Within HSE06, a nearest-neighbor W_Hf–Mg_Hf pair in monoclinic hafnium dioxide (charge -2, spin 1, about C1 symmetry, nucleus: Hf with 7 O at 2.06 to 2.25 Å, 3.41 Å from the atom with the most spin) (remark: hardly checked against measurements for such a metal; the isotropic part lacks core polarization) is found to have a ¹⁷⁷Hf HFC principal value Aii (lowest in magnitude) of 7.45 MHz, a ¹⁷⁷Hf HFC principal value Aii (second largest in magnitude) of 7.94 MHz and a largest-magnitude principal value of the ¹⁷⁷Hf hyperfine tensor of 8.40 MHz.